First-principles data

HSE06 ΔSCF on r²SCAN+rVV10 geometries gives a surface Zn atom (bonded to 2 F and O, and to F of the adsorbate; 1.2 Å below the adsorbate-free surface's top heavy atom; one of 2 alike) beside reacted ClF3 (split into ClF2 (on O and Zn) and F (on Zn)) on fluorinated wurtzite ZnO(10-10) (F coverage 11.9 nm⁻²) (surface coverage 0.75 nm⁻²) (remark: its lab check passed, but had no case like this; the surface is metastable, as it has a lower form; other products may be lower) a core-level Zn 2p3/2 binding-energy shift (relative to the substrate's own line) of 0.70 eV.
HSE06 ΔSCF on r²SCAN+rVV10 geometries gives a Zn atom (bonded to 3 O of the surface) of the adsorbed product of the step O-H* + O-ZnEt* → (O)2Zn* + C2H6 (earlier: ZnEt2 binds at O-H and loses Et as C2H6) on hydroxylated α-Al<sub>2</sub>O<sub>3</sub> (0001) facet with bridge-bonded OH at a surface concentration of 15.3/nm² (surface coverage 0.73 nm⁻²) (remark: not checked against measurements; the product may have lower forms) a core-level Zn 2p3/2 binding-energy shift (relative to Zn bonded to 2 C in gaseous ZnEt2) of -2.56 eV.